Computed values

| Formula | Symmetry | Case | Functional | True shear stress at a shear strain of 1.4% [GPa] | True shear stress at a shear strain of 3.5% [GPa] | True shear stress at a shear strain of 7% [GPa] | True shear stress at a shear strain of 10.5% [GPa] | True shear stress at a shear strain of 14% [GPa] | True shear stress at a shear strain of 17.5% [GPa] |
|---|---|---|---|---|---|---|---|---|---|
| GaSb | F-43m, cubic | sheared along [1-10] on (110), cell otherwise free to relax | PBEsol | 0.31 | 0.77 | 1.50 | 2.18 | 2.75 | 3.19 |